Compound; Case; Functional; Remark; Base-10 logarithm of the unimolecular rate constant from the adsorbed state in s⁻¹ at 250 °C
amorphous HfO₂ with 6.7 OH/nm²; "reaction O-[C5H10F3Si]* + Hf(NMe2)4 → O-Hf(NMe2)3* + [C5H10F3Si]NMe2 (Hf(NMe2)4 = tetrakis(dimethylamido)hafnium) at a full inhibitor layer of (dimethylamino)dimethyl(3,3,3-trifluoropropyl)silane (bound by SiMe2(C2H4CF3)(NMe2) + H* → SiC5H10F3* + C2H7N; 1.7 per nm²), less one molecule per cell,, 1.19 nm² supercell, gas pressure 10 Pa"; transition-state theory on rev-vdW-DF2//r2SCAN+rVV10; "not checked against measurements; an unconfirmed saddle; one patch of a glass that a learned potential made; with estimated vibrations"; -4.9